Computed values

We ran rev-vdW-DF2 on the reaction HfCl3* → HfCl2* + Cl* on Si-terminated HfSi(210) (axes b < c < a) and found that its d<sub>TS</sub>(Hf-Cl), breaking bond is 3.42 Å, its magnitude of the imaginary frequency at the transition state in the rigid-slab approximation is 66 cm^-1, its transition-state net Bader charge of the adsorbate is -0.59 e and its zero-point energy correction to the forward activation energy is -0.01 eV.